Computed values

formula  symmetry  case  theory  remark  net spin magnetic moment per cell [Bohr magnetons]  highest spin magnetic moment among all atomic sites [Bohr magnetons]
Li2O  R-3m  Cd substituting for Li, under +1.6% of biaxial strain in the (111) plane, 1 in 16  PBEsol+D3(BJ)  doubtful: the moment doesn't fit the electron count, so bands are partly filled on this k-mesh  0.531  0.064